Simulation summary

α-stannous oxide [P4/nmm], Y on the Sn site adjacent to K on the Sn site, charge 0, atom: K with 4 O at 2.61 to 2.66 Å, part of the defect by HSE06 ΔSCF on r2SCAN geometries (remark: such values missed their lab check, which had only other elements) => K 2p core-level binding energy shift relative to substitutional K on the Sn site in charge state -1 0.21 eV